DFT results

- RbH2PO3S [Cm]: HSE06 hybrid DFT density 2.615 g/cm³, mean distance to the nearest neighbour 1.517 Å, lattice constant a 6.688 Å, lattice constant b 6.397 Å, lattice constant c 6.170 Å, β of the conventional cell 107.2 °
- Cd3Hg2Se5 [I-4m2]: r2SCAN meta-GGA density 6.461 g/cm³, mean distance to the nearest neighbour 2.662 Å, lattice constant a 4.356 Å, lattice constant c 30.70 Å, mean distance from the Se site to its 4 nearest neighbours 2.665 Å
- Cr2RuIr5 [I4/mmm]: r2SCAN meta-GGA (remark: doubtful) density 17.62 g/cm³, mean distance to the nearest neighbour 2.687 Å, lattice constant a 5.383 Å, lattice constant c 7.585 Å, mean distance from Ir to its 12 nearest neighbours 2.688 Å, mean distance from Ru to its 12 nearest neighbours 2.688 Å
- Ni7Au [Fm-3m]: r2SCAN meta-GGA density 10.94 g/cm³, mean distance to the nearest neighbour 2.536 Å, lattice constant a 7.173 Å, mean distance from the Au site to its 12 nearest neighbours 2.536 Å
- InHgRbBr6 [P312]: r2SCAN meta-GGA density 4.342 g/cm³, mean distance to the nearest neighbour 2.797 Å, lattice constant a 7.128 Å, lattice constant c 7.653 Å, mean distance from the Rb site to its 6 nearest neighbours 3.449 Å
- RhPtW [I4mm]: r2SCAN meta-GGA density 17.92 g/cm³, mean distance to the nearest neighbour 2.690 Å, lattice constant a 2.767 Å, lattice constant c 11.66 Å, mean distance from the Rh site to its 12 nearest neighbours 2.764 Å
- CoMo4Si [I422]: r2SCAN meta-GGA density 9.223 g/cm³, mean distance to the nearest neighbour 2.498 Å, lattice constant a 5.937 Å, lattice constant c 4.809 Å, mean distance from the Mo site to its 15 nearest neighbours 2.892 Å
- Al [Cmcm]: r2SCAN meta-GGA density 2.599 g/cm³, mean distance to the nearest neighbour 2.752 Å, lattice constant a 2.776 Å, lattice constant b 8.613 Å, lattice constant c 2.884 Å, mean distance from the Al site to its 8 nearest neighbours 2.784 Å [observed: Al (Fm-3m): density = 2.699 g/cm³ (nominal density)]
- Ni2LaB2 [C2/c]: r2SCAN meta-GGA density 7.035 g/cm³, mean distance to the nearest neighbour 2.087 Å, lattice constant a 8.644 Å, lattice constant b 5.636 Å, lattice constant c 6.746 Å, β of the conventional cell 127.0 °
- AlScN2 [C2/m]: r2SCAN meta-GGA density 3.584 g/cm³, mean distance to the nearest neighbour 1.968 Å, lattice constant a 10.58 Å, lattice constant b 3.468 Å, lattice constant c 6.183 Å, β of the conventional cell 125.3 °
- Co2NbTa3 [Fmm2]: r2SCAN meta-GGA density 13.61 g/cm³, mean distance to the nearest neighbour 2.561 Å, lattice constant a 4.975 Å, lattice constant b 8.651 Å, lattice constant c 8.543 Å, mean distance from the Nb site to its 15 nearest neighbours 2.973 Å
- ScRbTeSe [P1]: r2SCAN meta-GGA density 4.519 g/cm³, mean distance to the nearest neighbour 2.955 Å, lattice constant a 7.235 Å, lattice constant b 7.238 Å, lattice constant c 8.545 Å, mean distance from Te to its 3 nearest neighbours 2.963 Å